With r2SCAN, we obtain for Hf₃N [R3̄c] a net spin moment of 0.0 μB per atom.

With r2SCAN, we obtain for NaSrHfTaO6 [Pc] a net spin moment of 0.0 μB per atom.

Calculations on VNiAs [Pnma] with r2SCAN+rVV10 yield a net spin moment of 0.0 μB per atom.

With r2SCAN+rVV10, we obtain for Na5Tm4Si4O16F [I-4] (remark: 4f moments left out) a net spin moment of 0.0 μB per atom.

Calculations on wurtzite-stannite Ag₂HgGeS₄ with HSE06 yield a net spin moment of 0.0 μB per atom.

Calculations on Sc₃Zn₂Al [Cmmm] with PBEsol yield a net spin moment of 0.0 μB per atom.

With r2SCAN+U, we obtain for Cu₅Cr₂O₁₀ [P1̄] a net spin moment of 0.0 μB per atom.

Calculations on AgHgTeF [Pmma] with r2SCAN yield a net spin moment of 0.0 μB per atom.

With HSE06, we obtain for columbite cadmium metatantalate a net spin moment of 0.0 μB per atom.

Calculations on distrontium cerate [Pbam] with r2SCAN yield a net spin moment of 0.0 μB per atom.

With HSE06, we obtain for PKU-5 (Al4B6O15) a net spin moment of 0.0 μB per atom.

Calculations on NiAs-type nickel bismuthide with PBEsol yield a net spin moment of 0.0 μB per atom.